When MgCdZn<sub>2</sub> in Cmmm is calculated with MACE-MPA-0 (machine-learned potential), the heat of formation is 0.00 eV atom⁻¹.